Calculated properties

[HSE06 on r2SCAN+rVV10 geometries] unsupported 6-cation-layer (100) slab cleaved from ferroelectric o-ZrO2 (Pca21), polar axis: c, biaxial strain: +3%, adsorbates: none (remark: not checked against measurements; it may have no barrier to the lower form; only metastable; the k-mesh can miss a band edge): electron affinity (from the bulk band edge, face with the higher vacuum level) = 3.00 eV, electron affinity (from the bulk band edge, face with the lower vacuum level) = 2.86 eV
[r2SCAN+rVV10] wurtzite GaN containing 16.7 at.% boron relative to total cations, (0001) film, ε_xx = ε_yy = +3%, single SQS cell (Ga40B8N48) (remark: not checked against measurements): lattice constant a = 3.162 Å, lattice constant c = 4.949 Å
[ωB97M-V//ωB97X-D3(BJ)] the gas-phase ion-pair formation e⁻ + Si(CH2SiMe3)Cl3 → SiCl3⁻ + CH2SiMe3⁺ (rearranged) + e⁻ (remark: not checked against measurements): thermochemical threshold energy at 0 K = 7.46 eV
[LAK on r2SCAN geometries] non-crystalline In–Ga–Zn oxide with [In]:[Ga]:[Zn] = 3:1:1, O atom (bonded to 3 In and 1 Ga; 2.93 Å from the defect) at an O vacancy holding one H (charge +1; as H on metal; the missing O was bonded to 3 In and 1 Ga; nearest metals Ga at 2.0 Å, In at 2.3 Å, In at 2.4 Å, In at 2.5 Å and In at 2.9 Å) (remark: such values missed their lab check; a learned potential made the glass): quadrupole coupling C_Q of ¹⁷O = 2.39 MHz
[DFT (r2SCAN)] amorphous InGaZnO4 of low density (4.75 g/cm³), O atom (neighbours Zn at 2.02 Å (which has 3 O), Zn at 2.08 Å (3 O), In at 2.16 Å (5 O), In at 2.16 Å (5 O); 2.65 Å from the defect) at an O vacancy holding two H (charge +1; as two H on metals; the missing O was bonded to 1 In and 3 Zn; nearest metals Zn at 1.8 Å, In at 2.0 Å, Zn at 2.1 Å, Zn at 3.0 Å and Zn at 3.1 Å) (remark: a learned potential made the glass; the structure isn't a minimum in HSE06; this form is never the stable one in HSE06): net s spin on the atom (in its PAW sphere) = 0.001 electrons, net p spin on the atom (in its PAW sphere) = 0.029 electrons
[rev-vdW-DF2] H/Si(110) (H-capped everywhere but the reacting site), band of the antisymmetric Si-Cl stretch of Cl bonded to Si (one mode per cell) at the reacting site after the step SiH2Cl2(g) → SiHCl2* + H* (at two bonded surface atoms (bare Si and bare Si)), slab model with a cell area of 1.3 nm² (remark: not checked against measurements; the product may have lower forms): infrared intensity (per cell, field normal to the surface) = 0.0 km/mol
[HSE06 ΔSCF] SiO2/Si0.75Ge0.25(001) strained to Si, O atom (bonded to 2 Si at 1.61 to 1.68 Å with an angle of 150°; 2.5 Å from the defect's centre; 0.1 Å into the Si0.75Ge0.25 from the interface) at interstitial H (charge +1; 1.0 Å into the Si0.75Ge0.25 from the interface) in a stack (remark: atoms' shifts narrowly missed their lab check; one small model of the interface; the alloy is an ordered stand-in): core-level O 1s binding-energy shift (relative to the same atom without the defect) = 0.97 eV
[DFT (r2SCAN)] non-crystalline In–Ga–Zn oxide with [In]:[Ga]:[Zn] = 1:3:2, In atom (bonded to 5 O; 2.95 Å from the defect) at an O vacancy holding two H (charge +2; as one H on metal and a hydroxyl; the missing O was bonded to 1 In, 1 Ga and 2 Zn; nearest metals Ga at 1.7 Å, Zn at 2.1 Å, Zn at 2.3 Å, In at 2.8 Å and Ga at 3.5 Å) (remark: such values missed their lab check, which had only other elements; a learned potential made the glass): quadrupole coupling C_Q of ¹¹⁵In = -294 MHz, field-gradient asymmetry η = 0.71
[ωB97M-V//ωB97X-D3(BJ)] gas-phase ion-pair formation e⁻ + As(SiMe3)Cl2 → As(SiMe3)Cl⁺ (rearranged) + Cl⁻ + e⁻ (remark: not checked against measurements): thermochemical threshold energy at 0 K = 7.39 eV
[a collision-limit estimate on ωB97M-V//PBE0-D3(BJ) with Lindemann falloff] gas-phase reaction BF3 → BF2 + F (remark: not checked against measurements): log10 of an upper bound on the rate constant in s⁻¹ (300 °C, in 100 Pa of N2) = -51.0
[rev-vdW-DF2] reaction ring-C6* → chain-C6* on Al/Rh-terminated RhAl(110), chain-C6: a chain of bare carbon atoms, ring-C6: a ring of bare carbon atoms (remark: this method missed its lab check): activation barrier from the adsorbed reactant = 0.49 eV
[ωB97M-V//ωB97X-D3(BJ)] loss of CO from ScCl3(CO) to give ScCl3 in the gas phase (remark: not checked against measurements): bond dissociation energy at 0 K = 0.64 eV
[HSE06-D3(BJ)//r2SCAN+rVV10] (100) surface of β-ZrF4, reaction Zr* + 4 F* + 3 Al(CH3)3(g) → Zr vacancy + ZrF(CH3)3(g) + 3 AlF(CH3)2(g) at a top Zr atom (originally bonded to 6 F), in-plane supercell area: 1.54 nm2 (remark: r2SCAN+rVV10 missed its lab check on which materials etch): overall reaction energy per atom removed = 4.05 eV
[rev-vdW-DF2] an adlayer of AlCl on Rh(111), 1.01 nm² cell (remark: the surface itself rearranges): work function (11.9 per nm²) = 5.36 eV, mean Bader charge per adsorbate (11.9 per nm²) = 1.16 e
[r2SCAN+rVV10//rev-vdW-DF2] *CH3CHCH2 → *CH3CHCH + *H over Ru(10-15) (remark: not checked against measurements): reaction energy (each species adsorbed separately) = -0.09 eV
[r2SCAN + T-matrix and Boltzmann transport] corundum (Al2O3), Ni interstitial (Ni_{i}), charge state +2, 2 unpaired electrons, free-carrier scattering neglected, defect concentration 1 × 10²⁰ cm⁻³, directionally averaged (remark: this method missed its lab check on dopants that give free carriers; the defect's scattering is probably a little low; leaves out scattering by the defect's spin or reorientation): reduction of the lattice thermal conductivity at 300 K = 23 %, added thermal resistivity at 300 K = 7.5 m K/kW